{"compound": "monoclinic HfO2", "space_group": "P21/c, monoclinic", "system": "iron at the hafnium position (Fe_Hf), charge -1, spin 5/2, about C1 symmetry, nucleus: O with 2 Hf at 2.02 to 2.03 Å and 1 Fe at 2.06 Å, 2.06 Å from the atom with the most spin", "method": "DFT-HSE06", "site-projected net spin of p character (PAW sphere) [electrons]": 0.100}
{"compound": "CO(ad) on Ru(0001) precovered with the same species at an areal density of 7.9 nm⁻²", "system": "lateral cell area: 1.02 nm²", "method": "optB88-vdW//rev-vdW-DF2", "remark": "the same calculation in rev-vdW-DF2 missed its lab check on clean surfaces", "chemisorption or physisorption energy (negative if bound) [eV]": -1.63, "adsorption energy difference from the bare surface (positive if weaker) [eV]": 0.36}
{"compound": "a 3-layer stack of GaSe in AbbA CaaC AccA stacking", "system": "sites lettered from the bottom, anions in capitals", "method": "HSE06 on r2SCAN+rVV10 geometries", "remark": "not checked against measurements", "VB maximum at 0.12 of the Γ-to-M segment (upper vacuum level set to zero) [eV]": -5.813, "VBM weight on layer 1 from the bottom [%]": 26, "VBM weight on layer 2 from the bottom [%]": 50, "VBM weight on layer 3 from the bottom [%]": 23, "CBM energy at the Γ point referenced to the top-surface vacuum level [eV]": -3.565, "layer 1 character of the conduction-band minimum (bottom layer = 1) [%]": 29}
{"compound": "splitting of adsorbed CN into adsorbed carbon and adsorbed N on Al-terminated RuAl(100)", "method": "rev-vdW-DF2", "remark": "not checked against measurements", "reaction energy at infinite separation of the adsorbed species [eV]": 0.72}
{"compound": "Si(100)-(2×1), with one F on each dimer atom", "system": "etch step (*Si)2SiF2 → the surface without it + SiF2(g) (SiF2 leaving; once the site has reacted with 1 F2), 1.18 nm² cell", "method": "r2SCAN+rVV10", "remark": "the saddle may be that of another motion", "Si-Si distance at the transition state (a bond that the reaction breaks, shorter of two) [Å]": 3.98, "Si-Si distance at the transition state (a bond that the reaction breaks, longer of two) [Å]": 4.27, "lower bound on the imaginary frequency of the first-order saddle point [cm-1]": 53}
{"compound": "the Ir adatom on fcc Ir(331)", "system": "ideal cut", "method": "RPBE", "remark": "not checked against measurements", "formation energy relative to the bulk [eV]": 0.73}
{"compound": "monoclinic ZrO2", "space_group": "P21/c", "system": "vacancy of O, on the O site with 4 Zr neighbours at a mean 2.21 Å, net spin 0 μB at charge 0 and 1 μB at charge -1", "method": "HISS", "remark": "from an extrapolated curve; such barriers missed their lab check, and real ones can be far lower", "classical electron-capture energy barrier from the crossing of the configuration-coordinate curves, initial charge 0 [eV]": 0.03, "Marcus barrier height for electron trapping at the defect with charge 0 [eV]": 0.04}
{"compound": "H-covered Si(001)-2×1", "system": "reaction SiHSiH3(g) + H* → SiH2(SiH3)* (insertion in a surface bond) at a surface Ge atom next to Si, 2.36 nm² cell", "method": "ωB97M-V//r2SCAN+rVV10", "remark": "not checked against measurements; a structure isn't fully relaxed", "E_rxn (product vs. separated reactants) [eV]": -2.94}
{"compound": "YNiSi3", "space_group": "Cmmm, orthorhombic", "system": "structure optimized with r2SCAN, axes chosen so that b > c > a", "method": "DFT-r2SCAN", "ρ₀λ product along a (constant mean free path approximation) [×10⁻¹⁶ Ω m²]": 14.9, "(ρ₀λ)_b, constant mean free path [×10⁻¹⁶ Ω m²]": 49.3, "(ρ₀λ)_c, constant mean free path [×10⁻¹⁶ Ω m²]": 16.2, "ratio λ/⟨σ⟩ of mean free path to direction-averaged conductivity (constant λ) [×10⁻¹⁶ Ω m²]": 20.1}
{"compound": "O2 interstitial in amorphous InGaZnO4", "system": "at a site next to a void, relaxing in charge state 0 to triplet O2 with one O–In bond of 2.63 Å and the other O not bonded to any metal", "method": "DFT-r2SCAN", "remark": "a learned potential made the glass; not checked against measurements, and a related check on crystals missed; one site in one model", "effective correlation energy U_eff [eV]": -0.30}
{"compound": "clean Si(001)-2×1, strained by +3.0% in its plane", "system": "reaction Sb (second layer) + Si (top layer) → Sb (top layer) + Si (second layer) (direct exchange between the top two layers; the two bonded atoms swap places directly, with no adatom or vacancy to help), 2.51 nm² cell", "method": "r2SCAN+rVV10", "remark": "a bare dimer is flat rather than buckled in some state; its electronic state is in doubt; on this stretched face a flat dimer may be lower", "change in activation barrier due to zero-point energy [eV]": -0.01, "ΔE_ZPE of the reaction [eV]": 0.02}
{"compound": "clean Pt(111) surface", "system": "one impact of a neutral 6.8 eV Xe atom, snapshot at maximum force on the projectile, 30° off normal, 0 K slab, initial line of flight 1.27 and 1.59 Å from two outermost-layer Pt atoms", "method": "PBEsol on r2SCAN geometries", "remark": "not checked against measurements; one trajectory, not a mean", "E_pot − E_pot(slab at rest, projectile at ∞) [eV]": 2.85}
{"compound": "single oxygen vacancy near the interface between (100)-oriented orthorhombic Hf0.5Zr0.5O2 and the amorphous SiO2 beneath it", "system": "1.8 Å into orthorhombic Hf0.5Zr0.5O2 from interface 1, site bonded to 2 Hf + 1 Zr", "method": "DFT-HSE06", "remark": "one site in one model; the defect moves or rebonds away from this site; this method missed its lab check", "(+2/0) charge transition level above the VBM of orthorhombic Hf0.5Zr0.5O2 [eV]": 4.95, "transition level below conduction band of orthorhombic Hf0.5Zr0.5O2 (+2/0) [eV]": 0.62, "trap energy ET − EV for the +2/0 transition, with respect to the a-SiO2 valence band [eV]": 5.54, "separation between the amorphous SiO2 conduction-band edge and the +2/0 trap level, EC − Et [eV]": 1.94}
{"compound": "gas-phase reaction Mg(vinyl)2 → Mg(vinyl) + vinyl", "method": "a collision-limit estimate on r2SCAN-D4//PBE0-D3(BJ)", "remark": "not checked against measurements", "log10 of an upper bound on the high-pressure rate constant in s⁻¹ at 200 °C": -11.6, "log10 of an upper bound on the high-pressure rate constant in s⁻¹ at 300 °C": -6.4, "log10 of an upper bound on the high-pressure rate constant in s⁻¹ at 400 °C": -2.7}
{"compound": "non-crystalline AlF3", "system": "ligand transfer F* + Si(CH3)4 → CH3* + SiF(CH3)3, which hands CH3 to a top Al atom (originally bonded to 5 F), A = 1.39 nm² per surface cell", "method": "rev-vdW-DF2//r2SCAN+rVV10", "remark": "r2SCAN+rVV10 missed its lab check on barriers; a lower path may exist; one site of one small amorphous model", "reaction barrier with respect to the adsorbed reactant [eV]": 1.86, "energy of the transition state relative to the isolated reactants [eV]": 1.30, "reverse barrier from the adsorbed products [eV]": 1.35}
{"compound": "the gas-phase reaction GeMe3(StBu) → GeMe3 + StBu", "method": "PBE0-D3(BJ)", "d(Ge-S) to the leaving ligand in the reactant [Å]": 2.232, "cumulative Wiberg-Mayer bond order of the leaving ligand to the remaining fragment": 0.93, "reciprocal of the compliance constant of the bond that breaks [N/m]": 199, "Bader fragment charge of the leaving ligand before dissociation [e]": -0.45, "bond snapping energy (electronic, unrelaxed fragments) [kJ mol⁻¹]": 335}